Calculated properties

Si(001)-(2×1):H surface, band of the Si-B stretch of BH2 bonded to two Si (mixed with the motion of the slab's own bonds; the lower in wavenumber of 2 such; one mode per cell) at the reacting site after the step BH3(g) + H* → BH2* + H2(g) (at a surface Si atom), 2.4 nm² cell
functional: rev-vdW-DF2
remark: the product may have lower forms
⟨d⟩ of the stretching bonds: 2.095 Å

amorphous SiO₂ slab bearing 4.1 OH per square nanometer of surface, band of the O-H stretch of weakly hydrogen-bonded OH bonded to Si (one mode per cell) at the reacting site before the step O-H* + O-Hf(NEtMe)3* → (O)2Hf(NEtMe)2* + HNEtMe (earlier: Hf(NEtMe)4 binds at O-H and loses NEtMe as HNEtMe), 1.5 nm² cell
functional: rev-vdW-DF2
remark: one small patch, and a learned potential made the glass
⟨d⟩ of the stretching bonds: 0.978 Å

β-Si₃N₄(0001) with 6.0 NH₂/nm² and 6.0 NH/nm², band of the C-H stretch of CH3 bonded to N (the 2nd highest in wavenumber of 3 such; 3 modes per cell) at the reacting site after the step N-H* + SiMe2(NMe2)2 → N-SiMe(NMe2)2* + CH4, 1.5 nm² cell
functional: DFT (PBEsol)
remark: the product may have lower forms
⟨d⟩ of the stretching bonds: 1.111 Å